Calculated properties

With PBE, we obtain for oxygen-site chlorine (site 4 of 4) in HfSnSi₂O₈ (space group Cmm2, #35) (1 out of 16) (remark: doubtful) a total magnetic moment per cell of 0.250 μB and a largest single-site spin moment (m_max) of 0.096 μB.

With PBE, we obtain for the neutral magnesium vacancy in LiMgH₃ (space group R3c, #161) (70-atom simulation cell) a total magnetic moment per cell of 2 μB and a largest single-site spin moment (m_max) of 0.077 μB.